{"formula": "Pt₈Te", "sg": "#139", "case": "neutral v_Pt (next to 10 Pt and 2 Te), supercell of 27 atoms", "xc": "r²SCAN+SOC", "electronic density of states near the Fermi level (within about 0.4 eV) [states/eV per atom]": 0.864}
{"formula": "ordered Ta₀.₈₇₅Nb₀.₁₂₅", "sg": "#139", "xc": "r²SCAN+rVV10+SOC", "electronic density of states near the Fermi level (within about 0.4 eV) [states/eV per atom]": 1.304}
{"formula": "TiCu₉In₂", "sg": "#12", "case": "neutral Cu_In, supercell of 36 atoms", "xc": "HSE", "electronic density of states near the Fermi level (within about 0.4 eV) [states/eV per atom]": 0.398}
{"formula": "L12 NbRu₃", "sg": "#221", "case": "Al_Nb, 1 out of 8", "xc": "HSE", "electronic density of states near the Fermi level (within about 0.4 eV) [states/eV per atom]": 0.835}
{"formula": "Hf2TaS5Te", "sg": "P3m1", "case": "Nb substituting for Hf (6-fold site), 1 in 8", "xc": "r²SCAN+D3(BJ)", "electronic density of states near the Fermi level (within about 0.4 eV) [states/eV per atom]": 0.396}
{"formula": "Zr₅SeO₇", "sg": "#160", "xc": "GGA-PBEsol", "electronic density of states near the Fermi level (within about 0.4 eV) [states/eV per atom]": 0.261, "formation energy referenced to the R-3m phases of Zr₅O₈ and Zr₅Se₈ [meV atom⁻¹]": 65.52}
{"formula": "Mg2Zr6Co3Ru5", "sg": "Pm", "xc": "r²SCAN", "electronic density of states near the Fermi level (within about 0.4 eV) [states/eV per atom]": 0.334, "formation energy referenced to the R-3m phases of MgZr₃Ru₄ and MgZr₃Co₄ [meV atom⁻¹]": 21.21}
{"formula": "rock-salt indium phosphide", "case": "Te_P, 1 out of 27", "xc": "r²SCAN+rVV10+SOC", "remark": "doubtful", "electronic density of states near the Fermi level (within about 0.4 eV) [states/eV per atom]": 0.372}